formula	space group	system	theory	remark	result
Tl2Si2O7	C2/m	-	r2SCAN+rVV10	-	crystallographic density D_x 6.86 g/cm^3; formation energy ΔE_cp relative to the most competing phases 11 meV/atom; cohesive energy (E_coh) 5.16 eV atom⁻¹
WO2	P21	(10-1) surface	r2SCAN+U	-	ionization energy 4.64 eV
Sr7SnN6	No. 60	-	r2SCAN	-	shear modulus 37 GPa; tensile modulus 92 GPa
B11C3N10	No. 187	-	r2SCAN	-	crystallographic density D_x 2.16 g/cm^3; formation energy ΔE_cp relative to the most competing phases 44 meV/atom; cohesive energy (E_coh) 6.88 eV atom⁻¹
MoTeSe	No. 164	-	DD-RSH-CAM with spin-orbit coupling	-	computed E_g 0.90 eV
FeIrP6	No. 12	-	r2SCAN	the magnetic order is undecided	magnetization M 0.10 Bohr magnetons per atom
GaSiSe(10-15) surface	No. 186	-	r2SCAN+D4	may be polar	γ_surf 0.97 J/m^2
Sc4AsTe3	No. 65	-	r2SCAN+rVV10	-	crystallographic density D_x 5.51 g/cm^3; formation energy ΔE_cp relative to the most competing phases 49 meV/atom; cohesive energy (E_coh) 4.85 eV atom⁻¹; total density of states (TDOS) at E_F 0.53 per eV per atom
TlBO3	R-3c	-	HSE06	-	computed smallest direct band-gap energy E_g,dir 2.87 eV; computed fundamental gap including spin–orbit effects 2.31 eV
NbMoS	No. 129	-	r2SCAN+rVV10	-	crystallographic density D_x 7.43 g/cm^3; formation energy ΔE_cp relative to the most competing phases 150 meV/atom; cohesive energy (E_coh) 5.93 eV atom⁻¹; total density of states (TDOS) at E_F 0.63 per eV per atom
AcMo6Se8	No. 148	-	r2SCAN	-	shear modulus 34 GPa; tensile modulus 88 GPa
KPt3Ga4	No. 123	-	r2SCAN	-	atomic volume 19.1 Å^3/atom